First-principles data

1. ZnAlInSe4 (No. 82): DFT-PBEsol (remark: doubtful: it includes the strain energy of another functional's geometry) formation energy referenced to the I-4 phases of ZnIn2Se4 and ZnAl2Se4 0.582 meV per atom